When the (100) facet of tantalum diarsenide (TaAs2) [C2/m, #12] (slab thickness = 8.1 Å) is calculated with PBE, the computed band-gap energy is 0.00 eV.
When CdS (F-43m) is measured, a = 5.818 Å (β (cubic)) and the density is 4.82 g/cm³ (cubic). When zinc-blende cadmium sulphide [F-43m, #216] is calculated with PBEsol, the cell length a is 5.824 Å, the ρ_calc is 4.857 g/cc, the mean nearest-neighbour (NN) spacing is 2.522 Å and the average distance from Cd to its 4 nearest neighbors is 2.522 Å.
We ran BLYP on ZnCdIn4O8 [F-43m] (remark: doubtful) and found that its harmonic mean of the directional hole effective masses is 4.044 mₑ.
We ran PBE on a (10-10)-oriented film of AuCuSn2 (≈8 Å thick, Sn → Sb substitution at the outermost Sn sites) and found that its mean nearest-neighbour (NN) spacing is 2.657 Å, its thickness between the outermost atoms is 6.115 Å and its separation between a replacement atom and the closest atom in the rest of the thin film is 2.722 Å.
We ran PBE on ordered TiGe0.5Si1.5 [C2, #5] and found that its formation enthalpy is -0.50 eV/atom.
When neutral antisite Ge on the Si sublattice (next to 4 Ge) in ordered Si0.5Ge0.375Sn0.125 [P3m1, #156] (32-atom cell, chemical potentials of the pure elements) is calculated with optB86b-vdW (remark: doubtful: it includes the strain energy of another functional's geometry), the E_form is -0.05 eV.
We ran PBEsol on Zn2SSe [R3m] and found that its cell length a is 3.887 Å and its lattice constant c is 19.07 Å.
When Fe2CoPt2Ni3 [C2/m, #12] is calculated with vdW-DF-cx, the mean density of states in a window of roughly ±0.4 eV centred on EF is 0.913 states/eV per atom, the spin polarization near the Fermi level is -55.27 % and the maximum atom-resolved spin moment is 2.956 μ_B.